Computed values

Q: What does r2SCAN+rVV10 give for a shorted capacitor of polar (Pca21) Hf0.5Zr0.5O2 (001) between Ti-ended TiN(111) electrodes (8 cation planes thick, ordered alloy, rock-salt TiN strained to fit the film, abrupt single-domain model, polarization counted from cubic fluorite, with 1/2 O added and 1/2 H added for each outermost cation at its top interface, polarized toward the top interface, at the interface that the polarization points away from) (remark: not checked against measurements)?
A: The interfacial O–Ti contact density (O in the film, Ti in the electrode) is 22.7 per nm², the shortest contact distance between film O and electrode Ti atoms is 2.07 angstrom, the ⟨d⟩ of O(film)–Ti(electrode) contacts is 2.16 angstrom, the interfacial Zr–Ti contact density (Zr in the film, Ti in the electrode) is 13.9 per nm², the shortest contact distance between film Zr and electrode Ti atoms is 2.92 angstrom and the ⟨d⟩ of Zr(film)–Ti(electrode) contacts is 3.48 angstrom.